{"compound": "LuNiF6 (lutetium nickel fluoride)", "space_group": "C2/m", "method": "r2SCAN+U shifted to the HSE06 gap", "refractive index (589 nm, 23° from c)": 1.62, "refractive index for 589 nm light polarised parallel to the b-axis": 1.64, "refractive index at 589 nm in a direction 11° from the a axis": 1.68}
{"compound": "monoclinic LiO12P3V2", "method": "r2SCAN+U shifted to the HSE06 gap", "refractive index for 589 nm light polarised parallel to the b-axis": 1.97, "refractive index (589 nm, 24° from c)": 1.98, "refractive index at 589 nm in a direction 59° from the a axis": 2.07}
{"compound": "Cr2NiO24P6V3", "space_group": "P1", "method": "r2SCAN+U shifted to the HSE06 gap", "index of refraction at 589 nm along a principal axis tilted 54° from b": 1.74, "refractive index at 589 nm in a direction 53° from the a axis": 1.82, "refractive index (589 nm, 34° from c)": 2.05}
{"compound": "K3LaO6Sb2", "space_group": "P-3m1", "method": "r2SCAN shifted to the HSE06 gap", "refractive index perpendicular to the c axis at 589 nm": 1.93, "index of refraction for c-polarized light (589 nm)": 1.84}
{"compound": "Cl2F2HgRb2", "space_group": "I4/mmm", "method": "r2SCAN+rVV10 shifted to the HSE06 gap", "refractive index perpendicular to the c axis at 589 nm": 1.66, "index of refraction for c-polarized light (589 nm)": 1.77}
{"compound": "Zn3Al2S6 (zinc aluminum sulfide)", "space_group": "R3", "method": "r2SCAN shifted to the HSE06 gap", "refractive index perpendicular to the c axis at 589 nm": 2.28, "index of refraction for c-polarized light (589 nm)": 2.30}
{"compound": "β-NNbO", "method": "r2SCAN shifted to the HSE06 gap", "RI at 589 nm (almost normal to the bc plane)": 2.99, "refractive index (589 nm, 9° from c)": 3.08, "refractive index for 589 nm light polarised parallel to the b-axis": 3.26}
{"compound": "C17H26N2O9", "space_group": "P1", "method": "r2SCAN+rVV10 shifted to the HSE06 gap", "refractive index (589 nm, 42° from c)": 1.56, "index of refraction at 589 nm along a principal axis tilted 44° from b": 1.59, "refractive index at 589 nm in a direction 23° from the a axis": 1.63}